DFT results

MACE-MPA-0 (machine-learned potential) predicts that B substituting for C in TaMoCN (P-3m1) (1 in 8) has a ΔE_sub of 0.08 eV.

PBEsol gives substitutional Al on the Hg site (site 3 of 3) in Hg3Zn5S6Se2 (P3m1) (substituted fraction x = 1/9) a ΔE_sub of -1.03 eV.

PBEsol predicts that substitutional Ni on the Al site in YScPt4Al2 (P-6m2) (substituted fraction x = 1/8) (remark: doubtful) has a ΔE_sub of 1.89 eV.

MACE-MPA-0 (machine-learned potential) gives substitutional Si on the Sb site in Na4Ag2PSb (Amm2) (substituted fraction x = 1/4) a ΔE_sub of 1.42 eV.

r²SCAN+SOC predicts that substitutional Ge on the Si site in TiNb2Si2 (P4/mbm) (substituted fraction x = 1/12) has a ΔE_sub of 0.54 eV.

HSE06 predicts that substitutional Be on the P site in Ag3PSe4 (Pmn2_1) (substituted fraction x = 1/4) (remark: doubtful: it includes the strain energy of another functional's geometry) has a ΔE_sub of 1.28 eV.

PBEsol predicts that Zn substituting for Mg (next to 1 Ca and 11 Mg) in CaMg8 (I4/mmm) (1 in 24) has a ΔE_sub of 0.04 eV.

HSE06 gives substitutional Ti on the vanadium site in vanadium aluminum carbide MAX phase (P6_3/mmc) (substituted fraction x = 1/16) a ΔE_sub of -0.37 eV.

r²SCAN predicts that Ru substituting for Ti in MnTiVSe4 (P1) (1 in 4) has a ΔE_sub of 2.85 eV.

r²SCAN gives substitutional P on the O site in silver metaborate (I-42d) (substituted fraction x = 1/16) a ΔE_sub of 3.73 eV.

r²SCAN predicts that substitutional Te on the S site in Sc4PSe2S (P2/m) (substituted fraction x = 1/4) has a ΔE_sub of 2.22 eV.

r²SCAN gives substitutional Be on the Si site in beta-cristobalite silica (I-42d) (substituted fraction x = 1/16) a ΔE_sub of 6.69 eV.